First-principles data

Crystal & Case & Functional & Remark & Binding energy to the surface (negative if bound) [eV] \\
\hline
TMIn on the bare In$_{0.5}$Ga$_{0.5}$As(110) surface & coverage 0.69 per nm², intact & r2SCAN+rVV10 in VASP & this method missed its lab check; partly dissociated, with a bond stretched by over 18%; the alloy is an ordered stand-in & -1.55 \\